Computed values

Formula; Symmetry; Functional; Remark; Energy of mixing from BaCa3Zn2 and BaCa3Ag2 in the P4mm structure [meV/atom]
tetragonal Ba2Ca6Zn3Ag; I4mm; r2SCAN+SOC; doubtful: it includes the strain energy of another functional's geometry; 1.088